Simulation summary

formula; symmetry; theory; polycrystalline shear modulus in the Voigt-Reuss-Hill approximation [GPa]; E_VRH [GPa]; νH; polycrystalline longitudinal elastic wave velocity vl [km s⁻¹]; transverse elastic wave velocity in the polycrystal [km s⁻¹]; Debye temperature derived from elastic moduli [K]
Zr2Nb2C3; C2/m; PET-OMAD-S (machine-learned potential); 135.9; 329.3; 0.211; 7.231; 4.374; 604.6